With RPBE, we obtain for the (100) surface of LiNiSb [P-43m] a DFT (RPBE) adsorption energy for H* of -0.20 eV.
With RPBE, we obtain for a Ge1 Mg1 Ru1(001) slab [P4/nmm, no. 129] a DFT (RPBE) adsorption energy for H* of 0.16 eV.